DFT results

compound & symmetry & case & theory & result \\
\hline
Mo3Al8 & C2/m & - & SG4 & near-Fermi-level density of states (DOS, window half-width ≈ 0.4 eV) 0.202 states/eV per atom \\
ZrSnS4 & Cm & sheet, 1 layer & HSE06+D3 & ionization energy 7.25 eV \\
Mg$_3$ZnAl(110) & C2/m, no. 12 & slab thickness = 8.3 Å & DFT (LDA) & near-Fermi-level density of states (DOS, window half-width ≈ 0.2 eV) 0.459 states/eV per atom \\
Nb$_5$Pd$_2$ & I4/mmm, no. 139 & neutral H$_\text{i}$, 35-atom supercell & DFT-PBEsol & near-Fermi-level density of states (DOS, window half-width ≈ 0.4 eV) 0.868 states/eV per atom \\
K2Pd3Te4 & Fmmm & (001) surface, 20.2 Å film & DFT-r2SCAN & theoretical smallest valence-to-conduction band gap at the same k-point 0.616 eV \\
Pb8S3Se3Te2 & Pm & - & DFT-r2SCAN & lattice constant a 7.561 Å; lattice parameter b 4.376 Å; unit cell dimension c 14.54 Å \\
La$_6$Co$_2$Pd(11$\bar{2}$0) & P$\bar{3}$1m, no. 162 & slab thickness = 7.0 Å & DFT-PBEsol & workfunction 2.72 eV \\
TaMo$_{10}$(110) & C2/m, no. 12 & slab thickness = 12.4 Å & DFT-PBEsol & surface energy 3.43 J/m^2 \\